Calculated properties

With DFT (r2SCAN), we obtain for Pd2GaSn3 in I-42d a ΔHf of -0.35 eV/atom.
Calculations on RuInSi2P5 in P1 with DFT (r2SCAN) yield a K0 of 112 GPa.